| crystal | space group | case | functional | result |
|---|---|---|---|---|
| monoclinic Y<sub>2</sub>Cu<sub>2</sub>O<sub>5</sub> | C2/m | (100)-oriented surface, t<sub>film</sub> = 11.5 Å | r2SCAN | average DOS within approximately ±0.2 eV of the Fermi level 0.294 states/eV per atom |
| TaNbMoAl9 | Cm | neutral Al vacancy (next to 8 Al, 3 Mo and 1 Ta), 36-atom cell, from the pure elements | r2SCAN | formation enthalpy 1.49 eV |